Computed values

Compound	Space group	System	Functional	Minimum optical phonon frequency ω<sub>min</sub> at the Γ point (imaginary modes negative) [cm-1]
BeCd2O3	Imm2	-2.4% biaxial strain in the (001) plane	MACE-MPA-0+D3(BJ) (machine-learned potential)	59.41
AgAuCuSbSe4	P222	-	PET-MAD-S 1.6 (machine-learned potential)	-61.78